rev-vdW-DF2 gives NiI₂ on the mixed aluminum/nickel-terminated NiAl (110) surface a closest Ni(ads)–Al(surf) contact of 2.33 Å, a shortest Ni(adsorbate)–Ni(surface) bond length of 2.61 Å, a closest I(ads)–Ni(surf) contact of 2.65 Å and a Ni-I bond length of the adsorbed species of 2.48 Å.